{"compound": "1T-CoTe2", "method": "r²SCAN+rVV10", "magnetic moment per atom [μ_B/atom]": 0.00}
{"compound": "(321) cubic Fe7Ir surface", "space_group": "Im-3m", "method": "r2SCAN", "specific surface energy [J/m2]": 2.67}